At the r2SCAN+rVV10 level, a neutral Sb atom on Ge's site in clean Ge(001)-(2×1) surface, εxx = εyy = −3.0% (1.20 nm² cell) (remark: includes a rearrangement of the surface; the reference has a trapped carrier, so it depends on that one's depth) shows an average bond length between Sb in the outermost atomic layer and its host neighbors of 2.70 Å.